Calculated properties

DFT (r2SCAN) run on Ta2MnFe3 (R-3m) finished: saturation magnetisation μ_0M_s = 1.09 T, spin polarization ratio at the Fermi level = 15 %
DFT (r2SCAN) run on Zr3Ga (Pm-3n) finished: volume scaling exponent of the magnetic moment = -7.25, K = 103 GPa
DFT (r2SCAN) run on CsRu(PO4)2 (P-3) finished: unsigned quadrupole coupling constant (QCC) of Ru = 13.4 MHz, highest-frequency Ru NQR line = 3.82 MHz, main component Vzz of the EFG tensor at P = -5.02 ×10²¹ V/m², EFG asymmetry parameter η at the P site = 0.01
r2SCAN+rVV10 run on Hg3In2S6 (R3) finished: electron DOS mass mde = 0.14 m₀, conduction band effective density of states Nc at room temperature = 1.3e+18 per cm³, energy separation to the next conduction band = 1.49 eV, effective mass (holes) = 1.3 m₀, hole DOS effective mass = 2.1 m₀, valence-band effective DOS at room temperature = 7.4e+19 per cm³
DFT (r2SCAN) run on Sc3SbPO (P21/m) finished: ΔHf = -1.95 eV/atom
DFT (r2SCAN) run on Sc6Zn2CN (Fm-3m) finished: reflectance at 450 nm = 53 %, reflectance at 550 nm = 50 %, reflectance at 633 nm = 47 %, reflectance at 650 nm = 45 %
DFT (r2SCAN) run on Sc3Hf2N4 (C2/m) finished: Sc 3d PDOS at EF (states/eV/Sc atom) = 0.35, Hf 5d PDOS at EF (states/eV/Hf atom) = 0.66, N 2p PDOS at EF (states/eV/N atom) = 0.066
DFT (r2SCAN) run on ScNb2Pd9 (I4/mmm) finished: average partial charge on scandium by Bader partitioning = 1.66 e, average partial charge on niobium by Bader partitioning = 1.51 e, average partial charge on palladium by Bader partitioning = -0.52 e
r2SCAN+rVV10 run on ZnIn2Bi (R3m) finished: interband part of Im ε(ω) at a photon energy of 3 eV = 13, interband part of Im ε(ω) at a photon energy of 5 eV = 3.5
DFT (r2SCAN) run on Cu2TaGe (P4/mmm) finished: interband part of Im ε(ω) at a photon energy of 3 eV = 18, interband part of Im ε(ω) at a photon energy of 5 eV = 11
r2SCAN+rVV10 run on NdTbCl3 (C2/m) finished: electron effective mass along [010] = 1.0 m₀, effective electron mass at 8° to the c direction = 1.7 m₀, me* (8° from a*) = 9.3 m₀
DFT (r2SCAN) run on Na3Ga(PO4)2 (P-1) finished: ΔHf = -2.39 eV/atom
hybrid DFT (HSE06) run on Ba2CdO2Br2 (C2/m) finished: computed minimum direct energy gap = 4.92 eV, computed band gap with SOC = 4.76 eV
r2SCAN shifted to the HSE06 gap run on KSrNpO4 (I4mm) finished: no(589 nm) = 1.88, nc(589 nm) = 1.94
DFT (r2SCAN) run on Nb5GaSb2 (I4/mcm) finished: computed bandgap energy = 0.00 eV
DFT (r2SCAN) run on Hf6InSn (Pm-3) finished: total spin magnetization with SOC = 0.22 μB per formula unit
DFT (r2SCAN) run on Y3Pd20P6 (Fm-3m) finished: shear modulus = 38.6 GPa, Young's modulus = 107 GPa, Poisson coefficient = 0.39, calculated density = 9.47 g cm⁻³, K = 165 GPa, universal anisotropy index (5G_V/GR + KV/KR − 6) = 0.30
DFT (r2SCAN) run on CaMg2Sn2 (P4/nmm) finished: ΔHf = -0.40 eV/atom
r2SCAN shifted to the HSE06 gap run on Rb3In3RuO8 (R-3m) finished: computed blueshift of the absorption onset from the bandgap = 0.08 eV, optical absorption edge at 10 μm⁻¹ (direct transitions only) = 4.17 eV, direct contribution to the absorption coefficient at 589 nm = 0.82 per μm, limiting efficiency of a 0.5-micrometre-thick solar cell based on the direct absorption spectrum = 7.4 %
DFT (r2SCAN) run on Tl6RuF12 (P-1) finished: magnitude of ms(Ru) with SOC = 1.13 μ_B, total spin magnetization with SOC = 1.99 μB per formula unit
DFT (r2SCAN) run on TiAt2O7 (Cmcm) finished: energy above the ground-state hull = 1 meV per atom, calculated density = 6.65 g cm⁻³, ΔEf with SOC = -1.110 eV/atom
r2SCAN+SOC run on LiTl2Np3O12 (R-3m) finished: valence-band spin splitting = 0.00 meV, valence-band spin-splitting constant = 0.00 eV Å, spin-splitting energy ΔE (CB) = 0.00 meV, CB spin-splitting coefficient α = 0.00 eV Å
DFT (r2SCAN) run on ZrCrMn (Imma) finished: interband part of Im ε(ω) at a photon energy of 0.5 eV = 48, interband part of Im ε(ω) at a photon energy of 0.75 eV = 46, interband part of Im ε(ω) at a photon energy of 1 eV = 43, interband part of Im ε(ω) at a photon energy of 1.25 eV = 34, interband part of Im ε(ω) at a photon energy of 1.5 eV = 29, interband part of Im ε(ω) at a photon energy of 2 eV = 24
DFT (r2SCAN) run on Co2As (Amm2) finished: plasma energy ħω_p = 1.34 eV, rms electron group velocity at EF = 1.11 ×10⁵ m/s, ρ0λ product = 33.8 ×10⁻¹⁶ Ω m², ħω_p,min = 0.87 eV, max. plasma freq. = 1.57 eV, ρλ product along the best axis = 26.4 ×10⁻¹⁶ Ω m²
r2SCAN+U run on Mg2FeTa2O8 (C2/c) finished: elastic constant C44 = 79.9 GPa, elastic constant C55 = 54.7 GPa, elastic constant C66 = 56.7 GPa, elastic constant C15 = -21.4 GPa, elastic constant C25 = -7.6 GPa, elastic constant C35 = -35.4 GPa
DFT (r2SCAN) run on YCoSi2 (Cmcm) finished: elastic constant C44 = 79.1 GPa, elastic constant C55 = 49.9 GPa, elastic constant C66 = 69.1 GPa
r2SCAN+rVV10 run on C5H11O6P (P-1) finished: conduction-band effective mass at 13° from [01−1] = 0.90 m₀, conduction-band effective mass at 24° from [1−1−1] = 1.2 m₀, electron effective mass along a direction 20° from [100] = 3.3 m₀
DFT (r2SCAN) run on CaCuAs2 (Pnma) finished: main component Vzz of the EFG tensor at Ca = -0.46 ×10²¹ V/m², EFG asymmetry parameter η at the Ca site = 0.45, unsigned quadrupole coupling constant (QCC) of Ca = 0.451 MHz, highest-frequency Ca NQR line = 0.095 MHz, main component Vzz of the EFG tensor at Cu = 1.49 ×10²¹ V/m², EFG asymmetry parameter η at the Cu site = 0.10
DFT (r2SCAN) run on Hf4RhGa3 (Pmm2) finished: Hf 5d PDOS at EF (states/eV/Hf atom) = 0.72, Rh 4d PDOS at EF (states/eV/Rh atom) = 0.31, Ga 4s PDOS at EF (states/eV/Ga atom) = 0.009, Ga 4p PDOS at EF (states/eV/Ga atom) = 0.20
DFT (r2SCAN) run on La3Mg (C2/m) finished: reflectance at 450 nm = 71 %, reflectance at 550 nm = 73 %, reflectance at 633 nm = 71 %, reflectance at 650 nm = 71 %
DFT (r2SCAN) run on Ti5VC3 (Cmmm) finished: average partial charge on titanium by Bader partitioning = 1.26 e, average partial charge on vanadium by Bader partitioning = 0.75 e, average partial charge on carbon by Bader partitioning = -2.35 e
DFT (r2SCAN) run on Li2In5 (P4/mbm) finished: main component Vzz of the EFG tensor at Li = -0.01 ×10²¹ V/m²